DFT (PBEsol) gives PbSi3Ge4 (space group P3m1, #156) a mean atomic volume of 23.4 Å3/atom.